| Crystal | Symmetry | System | Method | Calculated direct band gap [eV] | expt. |
|---|---|---|---|---|---|
| ZrTi3O8 | P-4m2 | - | DFT-HSE06 | 3.651 | - |
| cubic rubidium hexaiodotellurate | - | - | PBE0@PBE | 2.868 | - |
| LaPbAlTiO6 | P42/mmc | -3% biaxial strain in the (001) plane | DFT-r2SCAN | 2.498 | - |
| LiLuO2 | R-3m | - | PBE0@PBE | 7.542 | - |
| HfSnS4 | P3m1 | - | GW (G0W0 from PBE) | 2.807 | - |
| GeSi9 | R3m | - | GFN1-xTB (tight binding) | 1.152 | - |
| wurtzite lithium fluoride | - | -2% (11-20) biaxial strain | GW (G0W0 from PBE) | 12.03 | unstrained LiF (Fm-3m): band gap = 13.6 eV (direct) |
| TiSi3O8 | R3m | - | revPBE | 4.226 | - |
| Sn3S4Se2 | P3m1 | +2.4% biaxial strain in the (0001) plane | HSE06@PBE | 1.496 | - |
| CuPt-ordered InGaAs2 | - | - | DFT-HSE06 | 0.236 | Ga0.5In0.5As (alloy, F-43m): band gap = 0.72 eV (polycrystal, 300 K, direct, n = 5e16 to 2.5e18 cm-3, photoconductivity) |
| ScN (scandium mononitride) | F-43m | keeping the GaN lattice | DFT-HSE06 | 3.534 | unstrained ScN (rock-salt, Fm-3m): smallest direct gap = 2.1 eV |
| Ru2Ge3 | P-4c2 | - | PBE0@PBE | 1.426 | band gap = 0.34 eV (high-temperature, thermal gap) |
| AlBN2 | P3m1 | -2.4% (0001) biaxial strain | DFT (LDA) | 5.034 | - |
| TiAsCl | P3m1 | +3% (0001) biaxial strain, out-of-plane dimension fixed | DFT-HSE06 | 1.828 | - |
| TiO2 (titania) | Fm-3m | keeping the HfO2 lattice | HSE06+SOC | 2.971 | unstrained TiO2 (anatase, I41/amd): smallest direct gap = 3.5 eV |
| GaAl2P3 | P3m1 | - | LDA (VWN) | 1.925 | - |